orthorhombic FeP4O12 (Pnma) was studied in r2SCAN+U, where its enthalpy of formation equals -2.13 eV atom⁻¹.
Within DFT-r2SCAN, La2RuSi (Amm2) is found to have an enthalpy of formation of -0.57 eV atom⁻¹.
Within DFT-r2SCAN, CoSnGe (F-43m) is found to have an optical absorption per unit volume of a small spherical particle in water between 400 and 700 nm of 15 μm²/μm³ and an optical absorption per unit volume of a small spherical particle in water between 700 and 1350 nm of 7.1 μm²/μm³.
Within r2SCAN+rVV10 shifted to the HSE06 gap, monoclinic YAuTe2 (Cm) is found to have a RI (long-wavelength limit) of 3.29, an ion-clamped dielectric constant of 10.8, a n(589 nm) of 3.77, a zero-frequency electronic birefringence Δn(0) of 0.184, a double refraction for 589 nm light of 0.492 and an absorption threshold for vertical transitions at α = 1 μm⁻¹ of 0.90 eV.
tetragonal PtAuGa4 (P4/mmm) was studied in DFT-r2SCAN, where its plasma frequency equals 7.47 eV, its rms Fermi velocity ⟨v_F²⟩^(1/2) equals 10.6 ×10⁵ m/s, its ρ0 × λ equals 9.81 ×10⁻¹⁶ Ω m², its lowest free-carrier plasma energy equals 7.13 eV, its max. plasma freq. equals 7.64 eV and its resistivity × MFP along the best axis equals 9.37 ×10⁻¹⁶ Ω m².
Li4US5 (I4/m) was studied in DFT-r2SCAN, where its enthalpy of formation equals -1.48 eV atom⁻¹.
monoclinic Cu2ZrTeS2 (C2/m) was studied in DFT-r2SCAN, where its EFG tensor eigenvalue Vzz for Zr equals 4.39 ×10²¹ V/m², its electric field gradient asymmetry η at the zirconium nucleus equals 0.70, its magnitude of e²qQ/h at the Zr site equals 18.7 MHz, its maximum zirconium nuclear quadrupole resonance (NQR) frequency equals 5.19 MHz, its EFG tensor eigenvalue Vzz for Te equals -11.9 ×10²¹ V/m² and its electric field gradient asymmetry η at the tellurium nucleus equals 0.57.
hexagonal Y3ZnGa3Sn2 (P-62m) was studied in DFT-r2SCAN, where its closest Zn–Ga contact distance equals 2.74 Å, its closest Y–Zn contact distance equals 2.81 Å and its closest Ga–Sn contact distance equals 2.89 Å.
monoclinic Ba4GeBr4 (C2/m) was studied in r2SCAN+rVV10 shifted to the HSE06 gap, where its RI (long-wavelength limit) equals 2.49, its ion-clamped dielectric constant equals 6.20, its n(589 nm) equals 2.41, its zero-frequency electronic birefringence Δn(0) equals 0.302, its double refraction for 589 nm light equals 0.358 and its absorption threshold for vertical transitions at α = 1 μm⁻¹ equals 1.10 eV.
Within r2SCAN+rVV10, orthorhombic Ba5As2OS (Cmc2_1) is found to have a Ba 5p electron count per atom (filled states) of 5.9, a centroid of the occupied Ba 5p PDOS (E_VBM = 0) of -13.33 eV, an As 4s electron count per atom (filled states) of 1.8, a centroid of the occupied As 4s PDOS (E_VBM = 0) of -8.98 eV, an As 4p electron count per atom (filled states) of 4.9 and a centroid of the occupied As 4p PDOS (E_VBM = 0) of -1.00 eV.
Within DFT-HSE06, monoclinic MnGeCl4 (C2/m) is found to have a calculated E_gap of 4.04 eV.
Within r2SCAN+rVV10, rhombohedral Rb4NaPa3Se8 (R-3m) is found to have an enthalpy of formation of -1.59 eV atom⁻¹.
monoclinic AgCuSbTe3 (P2_1/m) was studied in r2SCAN+rVV10, where its DOS(EF) equals 0.42 per eV per atom.
trigonal Nb4Mo5 (P-3m1) was studied in DFT-r2SCAN, where its smallest molybdenum–molybdenum separation d_min equals 2.69 Å and its closest Nb–Mo contact distance equals 2.75 Å.
triclinic C34H24N6O10Zn2 (P-1) was studied in r2SCAN+rVV10, where its stiffness coefficient c11 equals 17.4 GPa, its stiffness coefficient c12 equals 15.0 GPa, its stiffness coefficient c13 equals 15.7 GPa, its stiffness coefficient c22 equals 23.1 GPa, its stiffness coefficient c23 equals 22.8 GPa and its stiffness coefficient c33 equals 49.1 GPa.
Within DFT-r2SCAN, MgIr2Zn (C2/m) is found to have a cell volume per atom of 14.5 Å³ per atom.